Calculated properties

* monoclinic HfO2 [P21/c], Nb on Hf's site next to Sr on Hf's site, charge -2, spin 1/2, about C1 symmetry, nucleus: O with 1 Nb at 2.04 Å and 2 Hf at 2.06 to 2.12 Å, 2.04 Å from the atom with the most spin: DD-PBE0 on HSE06 geometries (remark: the sign means little, as η is near 1) oxygen-17 quadrupole coupling constant (QCC) 1.73 MHz
* indium gallium oxide (amorphous, 1 In per 1 Ga), Ga atom (bonded to 5 O; 4.00 Å from the defect) at an O vacancy (charge 0; the missing O was bonded to 1 In and 2 Ga; nearest metals In at 1.3 Å, Ga at 1.6 Å, In at 3.5 Å, Ga at 3.5 Å and Ga at 3.5 Å): HSE06 on r2SCAN geometries (remark: such values missed their lab check; a learned potential made the glass; includes a lasting rearrangement of the glass) ⁷¹Ga quadrupole coupling constant (C_Q) -15.5 MHz
* a free-standing (010) film of 6 cation layers cut from polar orthorhombic (Pca21) ZrO2, polar axis c, 2×1 cell, bare, doped with 2 N for O and 1 O vacancy per 54 Å² cell, dopants in the middle layers: one-shot HSE06 on r2SCAN+rVV10 orbitals and geometries (remark: not checked against measurements; the k-mesh can miss a band edge) two-surface average ionization energy (IE) 8.52 eV, electron affinity referenced to the mean vacuum level of the two surfaces 3.84 eV, calculated band gap (counting any surface states) 4.67 eV
* reaction AlH3(N(CH3)3)* → AlH2(N(CH3)3)* + H* on Al-terminated RuAl(100) precovered with 7.4 CO per nm², 1.07 nm² cell: harmonic transition-state theory on RPBE//rev-vdW-DF2 (remark: may be too fast, as any rise to the separated fragments isn't counted) log10 of the forward rate constant in s⁻¹ at 200 °C 1.0, log10 of the forward rate constant in s⁻¹ at 300 °C 3.2, log10 of the forward rate constant in s⁻¹ at 400 °C 4.7, base-10 logarithm of the reaction probability per incident gas molecule at 300 °C, if not blocked by the layer -8.1
* the reaction SiH2I2* → SiH2I* + I* on Ni-terminated δ-Ni2Si(100) (axes b < a < c) precovered with 2.9 CH2CHCH2 per nm², 1.05 nm² cell: optB88-vdW//rev-vdW-DF2 (remark: the same calculation in rev-vdW-DF2 missed its lab check on clean surfaces' barriers; the layer rearranges into a higher form than its reference, and a lower one may exist; the barrier may be too high, as the path starts above the reactants' lowest state; the saddle has no imaginary mode on a rigid slab; the barrier may be too low, as DFT didn't follow the whole path) reverse E$_{a}$ relative to isolated adsorbed products 1.64 eV
* W(CH$_{3}$)$_{6}$ + CH$_{3}$ → W(CH$_{2}$)(CH$_{3}$)$_{5}$ + CH$_{4}$ (abstraction, gas phase): ωB97M-V//ωB97X-D3(BJ) Eckart tunnelling factor κ at 100 °C for the highest TS 5.4, Eckart tunnelling factor κ at 200 °C for the highest TS 2.7, Eckart tunnelling factor κ at 300 °C for the highest TS 2, Eckart tunnelling factor κ at 400 °C for the highest TS 1.6
* Si, antimony–tellurium defect pair ($\mathrm{Sb_{Si}}$–$\mathrm{Te_{Si}}$), charge 0, spin 1/2, about C3v symmetry, nucleus: Si with 4 Si at 2.36 Å, 4.48 Å from the atom with the most spin, mean of 3 alike: r2SCAN on HSE06 geometries (remark: the cell is far too small for this state) spin density integrated over the atom's Voronoi cell 0.002 electrons
* the reaction Ni(Me-amd)2* → Ni(CH3NC(CH3)NCH2)(Me-amd)* + H* on Al/Ni-terminated NiAl(110) precovered with 7.3 CH3 per nm², 1.64 nm² cell, Me-amd: N,N'-dimethylacetamidinate: rev-vdW-DF2 (remark: this method missed its lab check on clean surfaces' barriers; the surface itself rearranges; a bond is so stretched that an adsorbate may be little more than its pieces; the layer rearranges into a higher form than its reference, and a lower one may exist; the barrier may be far too high, as the path may not begin at the reactant's lowest pose) E$_{TS}$ − E$_{IS}$, with the adsorbed reactant as initial state 1.54 eV
* bimolecular gas-phase insertion step SiHCl + AlH(CH$_{3}$)$_{2}$ → AlH(SiHClCH$_{3}$)(CH$_{3}$): ωB97X-D3(BJ) d(Al-C) for the reacting bond of reactant 1 1.95 Å, Mayer bond order in reactant 1 of the Al–C bond involved in the reaction 1.06, Hirshfeld charge q_Al in reactant 1 0.55 e
* amorphous InGaZnO4 of low density (5.24 g/cm³), O atom (of a hydroxyl; neighbours Zn at 1.91 Å (which has 3 O), Zn at 1.95 Å (4 O); H at 0.968 Å; 0.97 Å from the defect) at interstitial H (charge +1; as a hydroxyl; nearest metals Zn at 2.5 Å, Zn at 2.6 Å, Ga at 3.3 Å, Zn at 3.4 Å and In at 3.4 Å): r2SCAN with a full core hole (remark: such values missed their lab check; a learned potential made the glass; includes a lasting rearrangement of the glass) O K-edge XAS onset shift vs. the same atom in the defect-free structure 2.11 eV, O K-edge XAS spectral centroid relative to that of the same atom in the absence of the defect 1.00 eV
* non-crystalline In–Ga–Zn oxide with [In]:[Ga]:[Zn] = 2:3:1, In atom (neighbours O at 2.16, 2.19, 2.20, 2.21, 2.23 and 2.34 Å; nearest metal Zn at 2.99 Å), defect-free, quenched sample 3: r²SCAN (remark: not checked against measurements; a learned potential made the glass) initial-state ΔBE(In 1s) vs. the In mean in the defect-free film 0.34 eV
* F-covered AlN(0001) (3 F per 4 topmost Al), Cl atom (bonded to Zr, and to Al of the surface; one of 2 alike) of intact adsorbed ZrCl4, coverage 1.00 per nm²: r2SCAN ΔSCF on r2SCAN+rVV10 geometries (remark: its lab check passed, but had no case like this; the slab has an unscreened polarization field; the slab's own field lowers the top's lines by roughly 0.55 eV against the substrate's; a bond of the surface opens) Cl 2p3/2 core ionization energy (relative to the vacuum level of the surface with no adsorbate, calibrated using one experimental peak) 205.58 eV
* gaseous Y(OAc)3, name: tris(acetato)yttrium: binary-encounter-Bethe (BEB) theory on Hartree-Fock orbitals with an ωB97M-V threshold (remark: not checked against measurements) total electron-impact ionization cross section at 12 eV 0.277 Å², total electron-impact ionization cross section at 15 eV 1.53 Å², total electron-impact ionization cross section at 20 eV 5.57 Å², total electron-impact ionization cross section at 30 eV 13.1 Å², total electron-impact ionization cross section at 50 eV 20.5 Å², total electron-impact ionization cross section at 70 eV 23.1 Å²
* Cu$_{2}$O [Pn-3m, no. 224], nitrogen-for-oxygen substitution ($\mathrm{N_{O}}$), net spin 1 μB at charge 0 and 0 μB at charge -1: r²SCAN (remark: such barriers missed their lab check, and real ones can be far lower) classical electron-capture energy barrier from the crossing of the configuration-coordinate curves, initial charge 0 1.04 eV, Marcus barrier for electron capture in charge state 0 1.11 eV, E$_{b}$ (Marcus), hole capture, q = -1 0.29 eV
* clean Ru(0001), band of the C-H stretch of CH2 bonded to C and three Ru (the lower in wavenumber of 2 such; one mode per cell) at the reacting site after the step ZnEt* → Zn* + Et* (earlier: ZnEt2 dissociates at its bond to Et), 1.0 nm² cell: GGA-PBEsol (remark: the product may have lower forms) average length of the stretching bonds 1.183 Å
* gaseous Ga(EtCp)Me, name: (ethylcyclopentadienyl)(methyl)gallium: binary-encounter-Bethe (BEB) theory on G0W0 levels//ωB97X-D3(BJ) (remark: not checked against measurements) total electron-impact ionization cross section at 8 eV 0.200 Å², total electron-impact ionization cross section at 10 eV 1.15 Å², total electron-impact ionization cross section at 12 eV 2.30 Å², total electron-impact ionization cross section at 15 eV 5.03 Å², total electron-impact ionization cross section at 20 eV 10.5 Å², total electron-impact ionization cross section at 30 eV 18.1 Å²